DFT results

We ran HSE06 hybrid DFT on the point defect N<sub>Si</sub> in β-Si<sub>3</sub>N<sub>4</sub> (charge 0, spin 1/2, about C1 symmetry, nucleus: N with 1 N at 1.41 Å and 2 Si at 1.79 to 1.82 Å, 1.41 Å from the atom with the most spin) and found that its ¹⁴N A-tensor eigenvalue of smallest magnitude is -2.43 MHz, its ¹⁴N A-tensor eigenvalue of intermediate magnitude is -2.96 MHz, its ¹⁴N HFC tensor principal value of greatest magnitude is 21.1 MHz and its core spin-polarisation contribution to the ¹⁴N Fermi contact term is -6.97 MHz.